[rVV10] germanium selenide [Pnma, no. 62], neutral vacancy on the Se sublattice (VSe), +2% biaxial strain in the (100) plane, 32-atom supercell: mean outward shift of the defect site's first shell of neighbours = -0.444 Å, largest shift of a host atom = 0.469 Å
[DFT-r2SCAN] InSbSe3, neutral Se vacancy (next to 3 Sb) in a sheet, 35-atom cell (remark: doubtful): ionization energy = 5.9 eV
[optB88-vdW] ordered Ti3Al0.5In0.5N [P4/mmm, no. 123]: density of states within about 0.4 eV of the Fermi level = 0.991 states/eV per atom
[DFT-PBEsol] MgO [Fm-3m], In substituting for Mg, 1 in 16: lattice constant a = 4.274 Å, mean distance from the doped site to its 6 nearest neighbours = 2.253 Å, change in volume per atom = 4.652 %